Simulation summary

Ge1 K1 S5 Ta1 (P-1) was studied in r²SCAN, where its mean atomic volume equals 25 A^3/atom.
Within r²SCAN, N3 V4 Y2 Zn3 (C2/c) is found to have an average Bader volume per Y atom of 14.1 Å³, an average Bader volume per V atom of 10.7 Å³, an average Bader volume per Zn atom of 19.3 Å³ and an average Bader volume per N atom of 11.1 Å³.
Pt2HfO6 (P-31m) was studied in r2SCAN shifted to the HSE06 gap, where its n∞ equals 2.48, its clamped-ion dielectric permittivity ε(∞) equals 6.14, its RI at 589 nm equals 2.60, its long-wavelength birefringence equals 0.174, its optical anisotropy Δn (589 nm) equals 0.191 and its Abbe's number equals 16.
Within r²SCAN, Be1 In1 O4 P1 (Pna21) is found to have a ΔEf of -2.3 eV per atom.
Ca1 O5 Te2 (P21/c) was studied in r²SCAN, where its modulus of elasticity in shear equals 18.6 GPa, its E equals 46.7 GPa, its Poisson's coefficient ν equals 0.25, its calculated density equals 4.56 g/cm3, its incompressibility K equals 29.8 GPa and its universal elastic anisotropy (AU) equals 1.7.
Au1 Pt1 Te4 (C2/m) was studied in r2SCAN+rVV10, where its second-order elastic constant C46 equals 4.6 GPa.
K3Ba2UO6 (C2/m) was studied in r2SCAN+U, where its second-order elastic constant C46 equals -4.1 GPa.
Sr5V3O12Br (P63/m) was studied in r²SCAN, where its modulus of elasticity in shear equals 29.9 GPa, its E equals 76.0 GPa, its Poisson's coefficient ν equals 0.27, its calculated density equals 4.25 g/cm3, its incompressibility K equals 47.8 GPa and its universal elastic anisotropy (AU) equals 0.77.
CuC5NH3I4 (P-1) was studied in r2SCAN+rVV10 shifted to the HSE06 gap, where its theoretical absorption onset relative to the band gap equals 0.07 eV, its direct absorption edge (α = 10 μm⁻¹) equals 2.41 eV, its direct absorption coefficient at 589 nm equals 2.1 per μm and its ideal solar cell efficiency for a 0.5 μm thick absorber with direct absorption only equals 19.6 %.
BiO(IO3) (Pca21) was studied in r2SCAN+rVV10, where its effective mass of holes in the a direction equals 2.4 m₀, its c-axis hole effective mass equals 3.8 m₀ and its effective hole mass parallel to b equals 24 m₀.
Fe6Ge2P (P-62m) was studied in r²SCAN, where its m(Ge) equals -0.09 μB and its m(P) equals -0.08 μB.
H6 Ru1 Th1 (R-3m) was studied in r²SCAN, where its electron effective mass in the ab plane equals 0.82 m₀ and its conduction-band effective mass along c equals 0.80 m₀.